HSE06 ΔSCF on r2SCAN+rVV10 geometries run on amorphous InGaZnO4 with 6.9 OH per nm², surface Ga atom (bonded to 3 O, and to C of the adsorbate; 2.2 Å below the adsorbate-free surface's top heavy atom) beside intact adsorbed CO, coverage 0.86 per nm² (remark: its lab check passed, but had no case like this; one small patch, and a learned potential made the glass; the surface is metastable, as it has a lower form; its calibration, in a metal, may not carry over; at best metastable, as a reacted form is lower; a bond of the surface opens) finished: Ga 2p3/2 core-level binding energy (CLBE, from the surface's pre-adsorption vacuum level, aligned to one measured peak) = 1122.14 eV
r2SCAN ΔSCF on r2SCAN+rVV10 geometries run on clean GaN(101̄0) surface, surface Ga atom (bonded to 3 N, and to Br of the adsorbate; 0.1 Å above the adsorbate-free surface's top heavy atom) beside reacted HBr (split into Br (on Ga) and H (on N)), coverage 1.01 per nm² (remark: its lab check passed, but had no case like this; its calibration, in a metal, may not carry over; other products may be lower) finished: Ga 2p3/2 core-level binding energy (CLBE, from the surface's pre-adsorption vacuum level, aligned to one measured peak) = 1122.15 eV
r2SCAN ΔSCF on r2SCAN+rVV10 geometries run on amorphous HfO2 with 6.7 OH per nm², Ga atom (bonded to 3 C, and to O of the surface) of intact adsorbed GaMe3, coverage 0.84 per nm² (remark: its lab check passed, but had no case like this; one small patch, and a learned potential made the glass; its calibration, in a metal, may not carry over) finished: Ga 2p3/2 core-level binding energy (CLBE, from the surface's pre-adsorption vacuum level, aligned to one measured peak) = 1120.47 eV